Task: estimate the optB88-vdW//rev-vdW-DF2 result for the reaction Ru(Me-amd)2(CO)2* + O* → Ru(Me-amd)2(CO)* + CO2* on Ru(10-15) (Me-amd: N,N'-dimethylacetamidinate) (remark: this method puts whole depositions too far uphill).
Answer: surface reaction energy ΔE, each adsorbate in its own cell -0.11 eV

Task: estimate the r²SCAN+rVV10//rev-vdW-DF2 result for the decomposition of surface-bound Mo(OH) to surface-bound MoO and hydrogen adatom on Mo(111) (remark: this method puts whole depositions too far uphill).
Answer: surface reaction energy ΔE, each adsorbate in its own cell -0.50 eV